Relaxed structures from a DFT study of these cases:
- an O vacancy with 2 N in place of 2 O beside it near the interface of amorphous HfO2 on amorphous SiO2
- an O vacancy near the interface of amorphous HfO2 on amorphous SiO2

They can include metastable forms and reference structures, such as a clean host or a free molecule. Learned potentials proposed many of the starting structures, and made any amorphous part.

A periodic cell (Hf40N2O147Si35, charge +2), relaxed in r2SCAN:
224
Lattice="11 0 0 0 11 0 0 0 24.3671" pbc="T T T"
Si 7.995 2.388 0.11
O 7.031 3.708 0.064
Hf 7.992 7.383 0.089
Hf 3.226 10.792 0.209
O 0.688 8.693 0.418
O 1.161 3.292 0.581
O 7.036 1.259 0.867
Hf 4.295 7.656 0.885
O 9.314 2.813 1.007
Hf 10.585 4.686 1.091
O 6.22 8.063 1.23
Hf 10.755 10.312 1.222
O 1.523 0.293 1.252
O 8.706 5.812 1.356
O 9.004 8.721 1.381
Hf 7.258 10.119 1.468
O 3.92 0.904 1.851
O 3.319 9.278 1.89
O 9.058 0.174 1.976
Hf 2.18 2.134 2.082
O 0.625 5.936 2.28
O 4.184 3.391 2.485
O 3.457 6.74 2.485
Hf 5.653 1.975 2.628
O 7.384 3.016 2.913
O 0.224 9.15 2.921
O 5.812 10.839 2.886
O 0.234 1.619 3.001
Hf 9.28 1.931 3.067
Hf 7.881 4.977 3.056
O 9.816 4.18 3.182
Hf 1.683 7.695 3.219
O 7.594 9.271 3.329
O 1.674 3.6 3.445
Hf 9.364 8.361 3.416
O 5.952 5.534 3.527
Hf 3.688 10.492 3.5
Hf 3.963 5.072 3.64
O 2.561 1.066 3.947
O 8.315 6.713 4.143
Hf 0.395 5.064 4.302
O 8.242 0.675 4.385
O 10.952 7.184 4.448
O 2.742 8.822 4.504
O 5.438 1.738 4.605
O 2.217 6.041 4.606
Hf 6.669 10.257 4.83
Hf 1.146 2.078 5.012
O 10.026 2.412 5.189
O 4.67 10.274 5.215
O 9.355 9.129 5.346
O 3.922 3.958 5.363
O 7.598 4.486 5.352
Hf 6.599 6.376 5.445
O 6.176 8.32 5.391
O 4.558 6.368 5.612
O 0.339 0.252 5.739
O 1.28 3.967 5.868
O 10.168 5.361 5.975
Hf 9.257 0.42 6.11
Hf 4.153 8.447 6.154
Hf 4.523 2.243 6.298
Hf 9.905 7.382 6.253
Hf 9.018 3.711 6.47
O 2.501 1.724 6.627
Hf 2.766 5.232 6.602
O 7.359 10.704 6.7
O 8.035 6.814 7.002
O 8.426 1.906 7.195
O 0.44 8.105 7.32
O 2.858 9.838 7.322
Hf 0.905 10.135 7.255
O 3.066 7.117 7.414
O 4.968 0.625 7.528
O 5.966 2.922 7.624
O 9.873 10.399 7.835
O 5.12 8.74 7.922
O 3.441 3.795 7.998
O 0.059 3.02 8.12
Hf 6.848 0.973 8.248
O 1.215 5.572 8.163
O 5.692 5.79 8.339
O 8.907 4.429 8.357
Hf 1.907 2.296 8.496
O 0.996 0.454 8.789
Hf 7.698 6.047 8.882
Hf 1.797 7.405 8.986
Hf 4.107 10.44 8.956
Hf 5.161 3.955 9.231
Hf 10.802 4.623 9.249
Hf 4.919 7.459 9.429
O 3.417 1.385 9.535
O 9.61 6.51 9.625
O 6.16 10.453 9.585
O 8.502 1.144 9.712
O 3.225 8.683 9.672
O 0.479 8.908 9.832
Hf 10.155 10.87 9.797
O 6.98 7.614 9.881
O 3.46 6.119 9.984
O 6.002 2.195 10.133
O 6.99 4.564 10.172
O 1.424 3.592 10.322
Hf 7.963 2.857 10.722
O 9.1 9.321 10.728
O 0.985 6.392 10.776
O 9.838 3.705 10.938
Hf 10.383 7.719 10.924
O 4.035 3.774 11.03
Hf 7.098 9.369 11.109
O 10.834 0.917 11.317
O 4.029 10.69 11.298
Hf 4.224 1.756 11.447
O 5.125 8.365 11.352
Hf 2.611 5.163 11.557
Hf 0.356 2.694 11.84
Si 4.184 9.374 12.221
O 7.256 10.993 12.207
O 2.375 1.819 12.396
O 7.803 2.521 12.611
O 2.756 8.876 12.829
O 5.378 1.649 13.025
O 1.126 4.362 12.969
O 10.008 7.194 12.978
N 7.464 8.219 12.984
O 3.554 6 13.097
Si 6.936 1.245 13.166
O 5.154 9.673 13.51
Si 8.428 7.093 13.671
O 7.859 5.574 13.772
Si 1.865 1.438 13.913
O 0.47 2.299 13.956
Si 6.269 8.66 14.133
O 1.553 10.876 14.064
Si 2.059 9.358 14.223
O 9.738 3.948 14.489
Si 0.406 4.113 14.515
Si 4.41 6.067 14.463
Si 10.847 7.136 14.503
O 0.744 8.446 14.492
O 5.508 7.279 14.551
O 7.389 0.969 14.688
O 5.127 4.605 14.66
O 0.556 5.789 14.819
O 2.933 2.005 14.945
Si 8.402 4.639 14.979
N 9.255 7.206 15.287
O 7.106 9.42 15.311
O 3.096 9.24 15.433
O 7.286 3.881 15.836
O 3.536 6.272 15.832
Si 7.754 10.849 15.777
O 0.85 3.744 16.036
Si 5.639 3.87 16.015
O 8.974 5.943 16.077
O 9.355 10.927 16.105
O 5.103 2.36 16.257
Si 3.568 1.872 16.432
O 3.264 0.393 16.946
O 0.505 1.275 16.934
Si 3.462 9.809 16.901
O 7.103 0.179 17.212
O 5.01 9.665 17.232
Si 1.104 2.767 17.288
O 5.047 4.693 17.287
Si 4.188 6.082 17.31
Si 10.095 0.597 17.398
O 2.714 2.778 17.466
O 5.312 7.185 17.652
Si 9.032 5.895 17.837
O 2.568 8.983 17.944
O 9.253 1.798 18.117
O 9.123 4.341 18.114
Si 6.213 10.212 18.128
O 3.041 6.356 18.422
O 7.643 6.385 18.365
O 10.249 6.77 18.363
O 7.011 8.892 18.636
O 10.3 10.482 18.551
O 0.389 3.243 18.665
Si 6.46 7.383 18.758
Si 9.79 3.098 18.92
Si 2.66 7.819 19.066
O 5.812 0.076 19.429
O 1.225 7.716 19.733
Si 10.688 7.322 19.848
Si 9.797 10.226 20.073
O 5.976 7 20.248
O 3.737 8.313 20.18
O 9.829 8.622 20.271
O 8.305 10.771 20.34
O 9.429 3.062 20.494
Si 6.864 0.456 20.599
O 7.041 2.052 20.693
O 10.452 6.182 20.982
O 10.797 10.995 21.095
Si 4.733 7.496 21.17
Si 8.164 2.887 21.505
O 3.869 6.259 21.735
O 7.587 4.336 21.913
O 6.226 10.941 21.982
O 5.36 8.456 22.33
O 0.984 7.53 22.5
Si 0.336 0.372 22.566
O 0.888 1.912 22.584
Si 10.627 6.58 22.566
O 2.486 4.142 22.788
O 5.079 4.202 22.783
O 8.463 2.108 22.924
Si 3.772 5.149 22.926
O 1.639 10.316 22.877
Si 6.068 9.745 23.023
O 9.355 7.409 23.067
Si 6.585 4.637 23.16
Si 1.535 8.7 23.438
Si 1.886 2.818 23.505
O 10.785 5.35 23.619
O 6.684 6.172 23.578
O 10.332 0.041 23.759
O 3.113 8.668 23.824
O 7.465 9.385 23.773
O 3.02 1.799 24.066
O 3.816 5.971 24.31
O 5.19 10.274 24.297

A periodic cell (Hf40N2O147Si35, charge +4), relaxed in r2SCAN:
224
Lattice="11 0 0 0 11 0 0 0 24.3671" pbc="T T T"
Si 8.087 2.307 0.126
O 6.959 3.493 0.073
Hf 8.012 7.373 0.061
Hf 3.229 10.723 0.197
O 1.194 3.335 0.542
O 0.826 8.577 0.47
Hf 4.28 7.589 0.82
O 7.385 1.069 0.991
O 9.329 2.889 1.048
Hf 10.57 4.672 1.068
O 6.188 8.057 1.243
Hf 10.773 10.226 1.164
O 1.544 0.271 1.313
O 8.736 5.918 1.444
O 8.944 8.894 1.357
Hf 7.035 9.994 1.443
O 3.969 0.907 1.813
O 3.38 9.281 1.816
Hf 2.32 2.129 1.918
O 0.625 5.853 2.304
O 9.739 0.35 2.416
O 3.46 6.717 2.433
O 4.063 3.402 2.599
Hf 5.599 1.989 2.785
O 0.376 2.142 2.91
O 7.302 3.103 2.918
O 0.218 9.052 2.874
O 5.713 10.84 2.934
Hf 7.881 5.09 3.138
Hf 1.635 7.613 3.142
Hf 9.142 2.043 3.159
O 9.736 4.22 3.273
O 7.558 9.351 3.318
O 1.199 3.306 3.364
Hf 9.332 8.442 3.419
Hf 3.598 10.46 3.484
O 5.991 5.64 3.612
Hf 4.051 5.189 3.715
O 2.491 1.086 3.89
O 8.336 6.791 4.268
O 8.054 0.776 4.399
Hf 0.277 5.101 4.37
O 10.932 7.18 4.441
O 2.718 8.759 4.425
O 2.188 5.937 4.515
O 5.381 1.762 4.697
Hf 6.568 10.264 4.859
Hf 1.169 1.981 5.149
O 10.014 2.349 5.16
O 4.563 10.276 5.217
O 3.863 3.93 5.34
O 9.334 9.215 5.312
O 7.624 4.523 5.423
O 6.109 8.303 5.392
O 4.502 6.336 5.592
Hf 6.575 6.371 5.637
O 0.301 0.214 5.777
O 1.262 3.952 5.782
Hf 9.177 0.383 6.081
O 10.153 5.387 6.056
Hf 4.084 8.446 6.141
Hf 9.845 7.417 6.217
Hf 4.49 2.299 6.427
Hf 9.036 3.667 6.541
Hf 2.734 5.194 6.601
O 2.46 1.696 6.69
O 7.287 10.705 6.7
O 8.062 6.91 7.061
O 8.386 1.887 7.183
O 2.996 7.101 7.324
O 0.377 8.104 7.287
O 2.749 9.782 7.407
Hf 0.798 10.141 7.365
O 4.917 0.618 7.554
O 5.939 2.956 7.683
O 9.768 10.421 7.85
O 5.068 8.727 7.894
O 0.025 3.07 7.997
O 3.429 3.758 7.965
O 1.237 5.558 8.175
O 5.806 5.835 8.154
Hf 6.794 0.995 8.283
O 8.856 4.402 8.406
Hf 1.859 2.284 8.584
O 0.857 0.529 8.837
Hf 7.733 6.077 8.915
Hf 1.748 7.459 8.87
Hf 4.096 10.39 8.986
Hf 10.787 4.605 9.236
Hf 5.097 4.075 9.308
Hf 4.968 7.435 9.426
O 3.357 1.32 9.533
O 6.141 10.453 9.59
O 8.442 1.223 9.718
O 9.678 6.499 9.662
O 3.241 8.546 9.688
O 0.473 8.964 9.721
Hf 10.037 10.934 9.834
O 3.783 5.868 9.928
O 7.008 7.641 9.879
O 5.95 2.252 10.147
O 6.909 4.665 10.215
O 1.368 3.561 10.275
Hf 7.901 2.939 10.736
O 1.149 6.498 10.736
O 9.113 9.309 10.743
O 9.822 3.715 10.928
Hf 10.463 7.761 10.914
O 3.964 3.698 11.08
Hf 7.102 9.359 11.164
O 5.142 8.336 11.348
O 4.005 10.63 11.265
O 10.753 0.92 11.365
Hf 4.209 1.705 11.452
Hf 2.652 5.179 11.577
Hf 0.326 2.688 11.863
O 7.3 0.031 12.168
Si 4.191 9.338 12.223
O 2.339 1.774 12.366
O 7.752 2.572 12.611
O 2.768 8.863 12.847
O 1.179 4.359 12.93
O 5.364 1.595 13.018
O 10.046 7.219 12.952
N 7.494 8.239 12.991
O 3.596 6.028 13.07
Si 6.938 1.253 13.157
O 5.196 9.675 13.473
O 7.877 5.587 13.729
Si 8.464 7.099 13.653
Si 1.873 1.435 13.909
O 0.485 2.315 13.954
Si 6.295 8.67 14.147
O 1.563 10.876 14.08
Si 2.078 9.362 14.243
O 9.767 3.976 14.403
Si 0.435 4.126 14.497
Si 4.443 6.076 14.454
Si 10.879 7.142 14.493
O 5.535 7.289 14.544
O 0.76 8.458 14.511
O 5.152 4.613 14.63
O 7.418 0.972 14.664
O 0.608 5.797 14.765
O 2.949 2.033 14.911
Si 8.423 4.637 14.926
N 9.286 7.187 15.265
O 7.124 9.434 15.319
O 3.133 9.247 15.434
O 7.314 3.875 15.788
O 3.551 6.275 15.806
Si 7.778 10.868 15.772
O 0.833 3.767 16.028
Si 5.667 3.88 15.99
O 9.008 5.92 16.041
O 9.375 10.947 16.104
O 5.116 2.376 16.233
Si 3.577 1.898 16.407
O 3.255 0.422 16.917
O 0.52 1.298 16.935
Si 3.467 9.839 16.904
O 7.114 0.218 17.195
O 5.011 9.709 17.247
Si 1.114 2.794 17.28
O 5.09 4.72 17.258
Si 4.212 6.098 17.285
Si 10.117 0.608 17.4
O 2.725 2.815 17.434
O 5.323 7.221 17.614
Si 9.045 5.886 17.805
O 2.567 9.009 17.941
O 9.275 1.794 18.147
O 9.099 4.338 18.125
Si 6.228 10.256 18.118
O 7.667 6.435 18.3
O 10.279 6.739 18.332
O 3.062 6.372 18.395
O 10.323 10.475 18.539
O 7.022 8.932 18.625
O 0.4 3.279 18.655
Si 6.48 7.418 18.708
Si 9.806 3.111 18.922
Si 2.665 7.828 19.04
O 5.846 0.132 19.418
O 1.236 7.703 19.726
Si 10.699 7.303 19.811
Si 9.812 10.199 20.049
O 6.001 7.011 20.201
O 3.738 8.313 20.169
O 9.826 8.594 20.241
O 8.336 10.772 20.351
O 9.472 3.079 20.509
Si 6.898 0.468 20.593
O 7.085 2.056 20.76
O 10.453 6.166 20.959
Si 4.747 7.472 21.113
O 10.829 10.932 21.093
Si 8.234 2.878 21.54
O 3.902 6.217 21.672
O 7.652 4.311 22.012
O 6.23 10.915 21.956
O 5.365 8.399 22.32
Si 10.634 6.549 22.532
O 0.996 7.492 22.488
Si 0.33 0.334 22.557
O 0.892 1.869 22.585
O 2.5 4.097 22.699
O 5.094 4.169 22.776
O 8.583 2.08 22.948
Si 3.782 5.111 22.852
O 1.635 10.283 22.932
Si 6.068 9.707 22.966
O 9.382 7.397 23.073
Si 6.594 4.536 23.224
Si 1.576 8.636 23.428
Si 1.877 2.819 23.46
O 10.762 5.326 23.607
O 6.713 6.054 23.739
O 7.436 9.312 23.741
O 10.316 0.002 23.75
O 3.169 8.644 23.758
O 2.988 1.81 24.125
O 3.775 5.927 24.247
O 5.227 10.279 24.279

A periodic cell (Hf40N2O147Si35, charge -2), relaxed in r2SCAN:
224
Lattice="11 0 0 0 11 0 0 0 24.3671" pbc="T T T"
O 7.01 3.706 0.045
Si 7.954 2.383 0.163
Hf 7.996 7.369 0.175
Hf 3.295 10.812 0.225
O 1.147 3.288 0.569
O 0.77 8.785 0.628
O 6.986 1.285 0.914
Hf 4.279 7.636 0.901
O 9.266 2.81 1.055
Hf 10.518 4.644 1.178
O 6.196 8.043 1.191
O 1.617 0.32 1.261
O 8.989 8.725 1.424
Hf 10.79 10.481 1.445
O 8.65 5.855 1.521
Hf 7.228 10.125 1.496
O 3.965 0.952 1.86
O 3.477 9.356 1.857
O 8.948 0.17 2.01
Hf 2.201 2.154 2.08
O 0.581 5.913 2.288
O 4.099 3.428 2.524
O 3.388 6.768 2.472
Hf 5.612 2.011 2.729
O 0.092 1.38 2.884
O 5.826 10.858 2.946
O 7.338 3.056 2.996
O 0.144 9.192 3.038
Hf 9.182 1.92 3.142
O 9.767 4.148 3.228
Hf 1.574 7.676 3.241
Hf 7.838 5.035 3.312
O 7.479 9.138 3.307
O 1.428 3.483 3.388
Hf 9.29 8.319 3.455
Hf 3.712 10.512 3.506
O 5.928 5.553 3.611
Hf 3.983 5.15 3.688
O 2.49 1.046 3.902
Hf 0.334 5.031 4.344
O 8.151 0.614 4.397
O 8.358 6.706 4.393
O 10.902 7.16 4.446
O 2.72 8.83 4.43
O 5.291 1.766 4.645
O 2.151 6.029 4.574
Hf 6.67 10.087 4.895
Hf 1.083 2.021 5.007
O 9.954 2.368 5.17
O 4.687 10.205 5.205
O 3.843 3.935 5.307
O 9.2 9.129 5.353
O 7.58 4.483 5.49
O 6.138 8.172 5.508
O 4.433 6.332 5.598
O 0.242 0.212 5.691
O 1.252 3.919 5.786
Hf 6.496 6.237 5.938
O 10.119 5.332 6.021
Hf 9.161 0.374 6.137
Hf 4.078 8.43 6.154
Hf 9.784 7.336 6.282
Hf 4.435 2.29 6.394
O 2.399 1.682 6.6
Hf 9.054 3.65 6.631
Hf 2.729 5.217 6.586
O 7.276 10.676 6.736
O 8.328 1.875 7.173
O 8.051 6.851 7.178
O 0.412 8.165 7.163
Hf 0.844 10.185 7.247
O 2.77 9.803 7.274
O 4.852 0.627 7.519
O 3.115 7.078 7.472
O 5.874 2.957 7.664
O 9.815 10.393 7.834
O 10.964 3.064 7.911
O 3.385 3.759 7.936
O 1.16 5.582 7.869
O 5.036 8.828 7.868
O 5.812 5.828 8.065
Hf 6.724 1.012 8.285
Hf 1.819 2.272 8.509
O 8.777 4.32 8.514
O 0.914 0.478 8.786
Hf 1.578 7.464 8.784
Hf 4.043 10.42 8.991
Hf 10.824 4.659 9.159
Hf 7.839 6.147 9.182
O 9.837 6.583 9.221
Hf 5.034 4.101 9.341
Hf 4.823 7.451 9.319
O 3.34 1.382 9.522
O 3.092 8.589 9.592
O 6.054 10.526 9.554
O 8.428 1.169 9.682
O 6.833 7.747 9.687
O 0.42 8.927 9.778
Hf 10.109 10.76 9.84
O 3.773 5.863 9.972
O 5.928 2.286 10.126
O 1.332 3.469 10.172
O 6.829 4.679 10.231
O 1 6.135 10.287
Hf 7.963 2.95 10.598
O 9.094 9.223 10.683
O 9.854 3.755 10.894
O 3.89 3.749 11.126
Hf 10.464 7.526 11.056
Hf 7.107 9.327 11.057
O 4.997 8.406 11.216
O 10.756 0.917 11.299
O 4.016 10.718 11.261
Hf 4.198 1.79 11.455
Hf 2.525 5.422 11.666
Hf 0.336 2.687 11.797
O 7.287 10.97 12.129
Si 4.223 9.425 12.217
O 2.332 1.75 12.416
O 1.249 7.031 12.396
O 7.838 2.499 12.46
Si 8.37 6.812 12.655
N 7.264 8.098 12.707
O 1.179 4.329 12.905
O 2.812 9.082 12.899
O 5.425 1.639 12.991
Si 6.992 1.236 13.065
O 3.683 6.124 13.104
N 9.889 7.439 13.084
O 5.254 9.649 13.467
O 7.845 5.701 13.788
Si 0.375 7.13 13.783
Si 1.788 1.441 13.929
O 0.423 2.342 13.939
Si 6.386 8.588 14.029
O 1.394 10.907 14.145
Si 2.07 9.448 14.285
O 9.692 4.023 14.416
Si 0.335 4.2 14.471
Si 4.487 6.135 14.487
O 7.517 0.945 14.577
O 5.081 4.623 14.656
O 0.5 5.834 14.721
O 5.593 7.311 14.654
O 0.942 8.387 14.653
O 2.889 1.925 14.987
Si 8.442 4.854 15.02
O 7.317 9.359 15.153
O 3.167 9.494 15.46
O 7.291 3.91 15.733
Si 7.862 10.809 15.655
O 3.6 6.353 15.86
O 0.78 3.79 16.006
Si 5.686 3.897 15.971
O 9.432 10.915 16.127
O 5.097 2.401 16.237
O 8.958 5.809 16.257
Si 3.568 1.921 16.455
O 0.538 1.309 16.952
Si 3.497 9.905 16.964
O 7.127 0.138 17.062
O 3.367 0.493 17.158
Si 1.08 2.839 17.25
O 5.1 4.712 17.272
Si 4.278 6.119 17.312
O 5.037 9.639 17.263
Si 10.157 0.581 17.419
O 2.693 2.883 17.427
O 5.434 7.177 17.684
Si 9.039 5.77 17.863
O 2.592 9.033 17.977
Si 6.287 10.218 18.056
O 9.292 1.733 18.191
O 8.976 4.263 18.416
O 3.14 6.406 18.442
O 10.331 6.556 18.447
O 7.776 6.435 18.567
O 7.085 8.927 18.627
O 10.423 10.478 18.587
O 0.375 3.275 18.655
Si 6.56 7.407 18.798
Si 9.803 3.039 19.01
Si 2.691 7.848 19.075
O 5.927 0.135 19.339
O 1.269 7.667 19.765
Si 10.732 7.226 19.862
Si 9.876 10.168 20.085
O 3.74 8.363 20.216
O 9.878 8.56 20.233
O 6 7.086 20.287
O 8.386 10.737 20.326
Si 6.946 0.424 20.554
O 9.553 2.893 20.616
O 7.11 2.014 20.723
O 10.517 6.172 21.087
Si 4.735 7.528 21.189
O 10.815 10.899 21.198
Si 8.235 2.819 21.563
O 3.866 6.273 21.722
O 7.662 4.286 21.919
O 6.27 10.85 21.894
O 5.342 8.443 22.395
O 0.903 1.89 22.6
Si 0.343 0.347 22.657
O 5.117 4.225 22.705
Si 10.605 6.596 22.662
O 0.958 7.552 22.677
O 2.503 4.139 22.774
Si 3.796 5.147 22.901
O 8.457 2.049 22.995
Si 6.109 9.733 23.02
O 1.655 10.313 22.963
Si 6.625 4.634 23.129
O 9.336 7.447 23.115
Si 1.893 2.821 23.512
O 6.749 6.162 23.544
Si 1.525 8.728 23.595
O 10.7 5.355 23.71
O 7.485 9.382 23.795
O 10.381 0.059 23.892
O 3.127 8.662 23.863
O 3.056 1.829 24.055
O 3.852 5.94 24.297
O 5.246 10.357 24.253

A periodic cell (Hf40N2O147Si35, charge +3, net moment 1 μB), relaxed in r2SCAN:
224
Lattice="11 0 0 0 11 0 0 0 24.3671" pbc="T T T"
Si 8.015 2.399 0.106
O 7.047 3.717 0.089
Hf 7.963 7.404 0.052
Hf 3.206 10.779 0.228
O 0.692 8.657 0.399
O 1.135 3.331 0.584
O 7.065 1.258 0.854
Hf 4.275 7.631 0.899
O 9.328 2.828 1.006
Hf 10.573 4.726 1.074
O 6.193 8.094 1.208
Hf 10.75 10.271 1.186
O 1.489 0.291 1.29
O 8.683 5.83 1.318
O 8.995 8.719 1.358
Hf 7.275 10.133 1.459
O 3.915 0.885 1.856
O 3.317 9.277 1.892
O 9.098 0.184 1.98
Hf 2.201 2.165 2.061
O 0.59 5.974 2.291
O 4.184 3.36 2.425
O 3.422 6.73 2.507
Hf 5.662 1.964 2.603
O 7.393 3 2.908
O 0.205 9.13 2.912
O 5.823 10.839 2.875
O 0.267 1.759 3.03
Hf 7.837 4.979 2.993
Hf 9.286 1.95 3.058
O 9.792 4.213 3.172
Hf 1.67 7.7 3.238
O 7.595 9.262 3.31
O 1.801 3.716 3.418
Hf 9.349 8.334 3.399
O 5.892 5.481 3.505
Hf 3.681 10.507 3.499
Hf 3.848 4.998 3.607
O 2.577 1.104 3.955
O 8.266 6.689 4.092
Hf 0.362 5.085 4.304
O 8.236 0.673 4.371
O 10.916 7.185 4.475
O 2.72 8.848 4.521
O 5.419 1.746 4.579
O 2.175 6.071 4.646
Hf 6.679 10.235 4.815
Hf 1.136 2.101 4.996
O 9.992 2.433 5.196
O 4.683 10.274 5.2
O 9.313 9.105 5.342
O 3.902 3.971 5.382
O 7.544 4.471 5.352
Hf 6.54 6.343 5.381
O 6.163 8.307 5.387
O 4.515 6.386 5.635
O 0.312 0.276 5.672
O 1.248 3.971 5.853
O 10.129 5.363 5.987
Hf 9.236 0.449 6.098
Hf 4.15 8.455 6.149
Hf 4.492 2.227 6.26
Hf 9.869 7.385 6.271
Hf 8.974 3.727 6.455
O 2.472 1.723 6.635
Hf 2.749 5.255 6.617
O 7.346 10.705 6.698
O 7.987 6.758 6.979
O 8.393 1.918 7.188
Hf 0.916 10.149 7.161
O 0.427 8.129 7.321
O 2.863 9.848 7.258
O 4.928 0.626 7.523
O 3.12 7.11 7.526
O 5.93 2.91 7.596
O 9.905 10.423 7.797
O 5.095 8.791 7.936
O 3.387 3.799 8.024
O 1.157 5.599 8.111
Hf 6.812 0.992 8.215
O 0.067 3.017 8.205
O 8.858 4.345 8.411
O 5.601 5.754 8.367
Hf 1.894 2.296 8.51
O 1.062 0.395 8.746
Hf 7.643 5.985 8.84
Hf 4.021 10.448 8.925
Hf 1.698 7.414 9.008
Hf 5.127 3.904 9.234
Hf 10.794 4.669 9.294
Hf 4.771 7.435 9.359
O 3.411 1.385 9.591
O 9.491 6.49 9.614
O 3.125 8.731 9.644
O 6.107 10.498 9.616
O 8.485 1.098 9.675
O 6.883 7.604 9.792
Hf 10.209 10.838 9.758
O 0.41 8.915 9.899
O 3.325 6.165 10.033
O 6.017 2.182 10.113
O 6.939 4.559 10.179
O 1.42 3.612 10.39
Hf 8.03 2.874 10.57
O 9.013 9.359 10.636
O 0.849 6.323 10.684
Hf 7.029 9.251 10.86
O 9.851 3.74 10.976
O 4.016 3.772 11.027
Hf 10.266 7.711 10.955
O 10.871 0.972 11.235
O 5.039 8.365 11.315
O 4.017 10.692 11.449
Hf 4.206 1.746 11.48
Hf 2.56 5.141 11.556
Hf 0.346 2.709 11.9
Si 4.169 9.332 12.32
O 7.979 2.321 12.434
O 2.41 1.889 12.5
O 7.212 10.734 12.625
N 7.427 8.165 12.836
O 10.232 7.408 12.903
O 5.478 1.691 12.999
O 1.054 4.459 13.04
O 2.743 8.832 12.952
O 3.628 5.905 13.076
Si 7.008 1.308 13.205
O 7.873 5.335 13.624
O 5.165 9.557 13.623
Si 6.784 9.486 13.674
Si 7.342 6.866 13.838
Si 1.857 1.428 13.99
O 0.494 2.34 14.015
O 1.433 10.877 13.987
Si 1.987 9.392 14.299
Si 4.468 5.817 14.436
Si 10.726 7.268 14.399
O 5.88 6.697 14.494
Si 0.359 4.19 14.567
O 7.484 1.234 14.748
O 9.714 3.825 14.666
O 4.914 4.265 14.692
O 0.71 8.477 14.763
Si 8.335 4.513 14.948
O 0.21 5.865 14.899
O 2.942 1.792 15.097
N 8.866 7.087 15.117
O 7.511 9.691 15.098
O 3.07 9.473 15.464
Si 7.98 0.103 15.79
O 7.213 3.816 15.824
O 3.668 6.31 15.769
O 0.99 3.883 16.03
O 8.757 5.971 16.01
O 9.561 0.194 16.083
Si 5.583 3.732 16.073
O 5.12 2.23 16.432
Si 3.56 1.806 16.602
O 0.64 1.443 17.018
Si 3.536 9.856 16.952
O 5.134 9.768 17.075
O 7.287 0.2 17.222
O 3.265 0.401 17.295
Si 1.192 2.956 17.332
O 5.098 4.701 17.277
Si 4.242 6.089 17.28
Si 10.26 0.721 17.458
O 2.793 2.894 17.521
O 5.316 7.231 17.658
Si 8.992 5.903 17.832
O 2.718 8.899 17.929
O 9.119 4.349 18.041
Si 6.303 10.247 18.062
O 9.378 1.848 18.229
O 10.211 6.798 18.298
O 3.08 6.294 18.387
O 7.612 6.369 18.384
O 10.415 10.515 18.518
O 7.055 8.901 18.578
O 0.435 3.456 18.68
Si 6.462 7.415 18.767
Si 9.851 3.207 18.958
Si 2.705 7.75 19.052
O 5.882 0.103 19.36
O 1.237 7.66 19.643
Si 10.695 7.326 19.794
Si 9.863 10.25 20.031
O 3.72 8.257 20.21
O 9.873 8.646 20.209
O 6.003 7.048 20.262
O 8.366 10.79 20.267
Si 6.927 0.472 20.545
O 9.46 3.205 20.52
O 7.116 2.066 20.653
O 10.433 6.2 20.935
O 10.846 0.005 21.075
Si 4.749 7.489 21.2
Si 8.182 2.934 21.504
O 3.922 6.23 21.764
O 7.55 4.354 21.923
O 6.282 10.935 21.914
O 5.36 8.476 22.339
O 0.959 7.561 22.446
Si 10.603 6.602 22.525
Si 0.349 0.369 22.561
O 0.885 1.912 22.594
O 2.474 4.137 22.781
O 5.064 4.157 22.841
O 8.484 2.145 22.916
O 1.654 10.318 22.893
Si 3.769 5.125 22.951
O 9.316 7.419 23.016
Si 6.063 9.786 22.996
Si 6.564 4.631 23.187
Si 1.542 8.686 23.42
Si 1.861 2.833 23.52
O 10.774 5.388 23.596
O 6.639 6.172 23.594
O 10.324 0.015 23.729
O 3.115 8.642 23.827
O 7.448 9.417 23.773
O 2.975 1.822 24.14
O 5.161 10.361 24.226
O 3.785 5.943 24.338
